First-principles data

Calculations on Nb5Ru in P4/mmm, tetragonal with LDA yield a mean density of states in a window of roughly ±0.2 eV centred on E_F of 0.757 states/eV per atom.
With r2SCAN, we obtain for Cd2LaNi in Cmcm, orthorhombic a mean density of states in a window of roughly ±0.2 eV centred on E_F of 0.458 states/eV per atom.
Calculations on GaNi3 in Fm-3m, cubic with PBEsol yield a mean density of states in a window of roughly ±0.2 eV centred on E_F of 0.773 states/eV per atom and an average band velocity magnitude at E_F of 3.066 10⁵ m/s.
Calculations on CaPdCu in Imma with HSE06 yield a mean density of states in a window of roughly ±0.2 eV centred on E_F of 0.244 states/eV per atom.
Calculations on CuAg6Sb2 in P-62m with PBEsol (remark: doubtful) yield a mean density of states in a window of roughly ±0.2 eV centred on E_F of 0.326 states/eV per atom.
Calculations on Ca4NiPd3Zn2 in C2 with AM05 yield a mean density of states in a window of roughly ±0.2 eV centred on E_F of 0.433 states/eV per atom.
With r2SCAN, we obtain for AgInSb in I4mm, tetragonal a mean density of states in a window of roughly ±0.2 eV centred on E_F of 0.438 states/eV per atom and an average band velocity magnitude at E_F of 8.703 10⁵ m/s.
With LDA, we obtain for CdSeSnTe in R3m, rhombohedral a mean density of states in a window of roughly ±0.2 eV centred on E_F of 0.141 states/eV per atom.